Computed values

fluorinated anatase TiO2(101), with 5.2 terminal F and 5.2 bridging F per nm², recoil ejection of O from the surface, O atom 1.99 Å below the topmost atom, with 3 O-Ti bonds to the surface, recoil along the outward surface normal, 1.16 nm² cell, 0 K / r2SCAN molecular dynamics (remark: not checked against measurements) / threshold recoil energy: 11.3 eV / ratio of the threshold recoil energy to the frozen-atom removal energy: 1.32
low quartz (silicon(IV) oxide), (Ga_Si + Cu_i) complex, charge +1, spin 1/2, about C1 symmetry, nucleus: Cu with 4 O at 1.85 to 2.37 Å, part of the defect and with the most spin / HSE06 (remark: transition-metal guests' couplings missed their lab check; the orbital term is left out, and may be large) / axial ⁶³Cu hyperfine coupling b (A∥ = a + 2b): -269 MHz
Ce_Ti-doped TiO2 anatase (I41/amd) at 6.25% Ti-site occupancy (1.8×10^21 cm^-3), neutral dopants arranged periodically, fixed undoped r2SCAN cell, without spin-orbit interaction / TASK on r2SCAN geometries (remark: the same calculation in HSE06 missed its lab check; other states lie between the host-like edges) / computed change in the band gap on doping (between the host-like band edges): 0.062 eV
fluorine-terminated rutile GeO2(110) slab (5.6 on-top and 5.6 bridge-site F per nm²) that has adsorbed 7.5 HF per nm², removal of one surface atom as H2O(g), periodic surface cell, 1.07 nm² in area / RPBE//r2SCAN+rVV10 (remark: not checked against measurements; a rebuilt layer, which a real surface needn't reach; an upper bound; sensitive to the slab's thickness) / removal energy (at the easiest site found, with any ligands taken from the surface): 0.69 eV
reaction SiOCH3* → CH3O* + Si* on Si-terminated ZrSi2(021) (axes c < a < b) / RPBE//rev-vdW-DF2 (remark: not checked against measurements) / reaction energy (each species adsorbed separately): -0.14 eV
cubic rocksalt (B1) Al0.67Sc0.33N with zinc and silicon substituting 4.17% and 4.17% of the cations, respectively, zero external stress, random alloy modelled by one Al28Sc16Si2Zn2N48 SQS / HSE06 on r2SCAN+rVV10 geometries (remark: this method missed its lab check) / computed band gap (counting any defect levels): 2.54 eV
4H-carborundum, Ir_Si center, 4H polytype, charge -1, spin 1, on the hexagonal site of Si, about Cs symmetry, nucleus: C with 4 Si at 1.87 to 1.89 Å, 4.77 Å from the atom with the most spin, mean of 2 alike / PBEsol on HSE06 geometries (remark: the ground state is unsure) / isotropic ¹³C hyperfine coupling a: 13.3 MHz / axial ¹³C hyperfine coupling b (A∥ = a + 2b): 0.90 MHz / net spin on the atom (in its Voronoi cell): 0.021 electrons
the gas-phase dissociative electron attachment e⁻ + SbMe2Ph → SbMePh⁻ + CH3 / B2GP-PLYP-D3(BJ)//ωB97X-D3(BJ) (remark: not checked against measurements) / thermochemical threshold energy at 0 K: 1.20 eV
gaseous Nb(tBu)Cl4, name: (tert-butyl)tetrachloroniobium / G0W0@ωB97X-D3(BJ)//ωB97X-D3(BJ) (remark: not checked against measurements) / binding energy of occupied level 7 (counted from the highest, with levels of like energy grouped): 13.2 eV / binding energy of occupied level 8 (counted from the highest, with levels of like energy grouped): 13.5 eV / binding energy of occupied level 9 (counted from the highest, with levels of like energy grouped): 13.8 eV / binding energy of occupied level 10 (counted from the highest, with levels of like energy grouped): 13.9 eV / binding energy of occupied level 11 (counted from the highest, with levels of like energy grouped): 14.2 eV / binding energy of occupied level 12 (counted from the highest, with levels of like energy grouped): 14.6 eV
o-hafnium dioxide [Pca2_1], (Mg_Hf + Ta_Hf) complex, charge -2, spin 1/2, about C1 symmetry, nucleus: Hf with 7 O at 1.98 to 2.27 Å, 3.88 Å from the atom with the most spin / DD-PBE0 on HSE06 geometries (remark: hardly checked against measurements for such a metal; the electron may be partly the host's own; the isotropic part lacks core polarization) / isotropic ¹⁷⁷Hf hyperfine coupling a: 6.25 MHz / axial ¹⁷⁷Hf hyperfine coupling b (A∥ = a + 2b): 0.50 MHz
reaction AlH3(N(CH3)3)* → AlH3* + N(CH3)3* on Al-terminated Al3Ti(110) precovered with 3.6 N(CH3)2 per nm², slab area 1.4 × 10⁻¹⁴ cm² per cell / harmonic transition-state theory on rev-vdW-DF2 (remark: this method missed its lab check on clean surfaces' barriers; an adsorbed state may be short-lived; it may split as it lands; getting through the layer probably has a higher barrier; no saddle, as the path falls straight to the products; may be too fast, as any rise to the separated fragments isn't counted) / log10 of the forward rate constant in s⁻¹ (200 °C): 11.5 / log10 of the forward rate constant in s⁻¹ (300 °C): 11.4 / log10 of the forward rate constant in s⁻¹ (400 °C): 11.3
amorphous InGaZnO_x (In/Ga/Zn molar ratio 3/1/1), O atom (bonded to 3 In and 1 Zn at 1.99 to 2.37 Å), undefected host, quenched structure no. 5 / LAK on r2SCAN geometries (remark: such values missed their lab check; a learned potential made the glass) / quadrupole coupling C_Q of ¹⁷O: -2.63 MHz
ZrO2 + 3.12 at.% Ca + 6.25 at.% Nb (cation basis), orthorhombic Pbca, antipolar, zero external stress, random alloy modelled by one Zr29Nb2CaO64 SQS / r2SCAN+rVV10 (remark: not checked against measurements) / energy relative to the polar Pca21 phase: -14.1 meV per formula unit
polar orthorhombic (Pca21) Hf0.5Zr0.5O2 with Ca on 6.25% of the cation sites and compensating vacancies on 3.12% of the O sites, (111) film at -2% biaxial strain, one quasi-random Hf15Zr15Ca2O62 cell, uniform polarization reversal with oxygen crossing the cation planes, through Pbcm / PBEsol (remark: not checked against measurements) / switching barrier: 129.3 meV per formula unit / energy of the reversed state relative to the start, with the dopants left in place: 2.8 meV per formula unit / spontaneous polarization (half the charge switched along c): 63.6 μC/cm²
rock salt lead monoselenide, Ru_i center / DD-RSH-CAM (remark: this charge state isn't settled) / distance from the Ru atom to its nearest neighbour, Se (charge +1): 2.63 Å
amorphous InGaZnO_x (In/Ga/Zn molar ratio 5/1/3), nearest metal to an H on metal at an O vacancy holding one H (charge +1) / HSE06 ΔSCF on r2SCAN geometries (remark: not checked against measurements; a learned potential made the glass; without the cell's charged background, about 0.2 eV higher per unit of positive charge; some sites aren't minima in HSE06; some sites include a lasting rearrangement of the glass) / core-level In 3d binding-energy shift (relative to its element's mean in the defect-free film, mean over 7 sites where that is In): 0.26 eV / core-level In 3d binding-energy shift (relative to its element's mean in the defect-free film, lowest of 7 sites where that is In): -0.08 eV / core-level In 3d binding-energy shift (relative to its element's mean in the defect-free film, highest of 7 sites where that is In): 0.86 eV / core-level In 3d binding-energy shift (relative to its element's mean in the defect-free film, mean over the 4 sites where it's bonded to 5 O and 1 H): 0.16 eV